Calculated properties

Within rev-vdW-DF2, the band of the Si-H stretch of SiH2 bonded to C and Cl (2 modes per cell) at the reacting site after the step SiH2Cl2(g) → SiH2Cl* + Cl* (at the two atoms of one dimer (bare Si and bare C)) on Si(001)-(2×1):H surface (termination intact outside the sites involved) (2.4 nm² supercell) (remark: not checked against measurements; the product may have lower forms) is found to have an integrated IR absorption intensity per cell, polarised along the surface normal of 4.3 km/mol.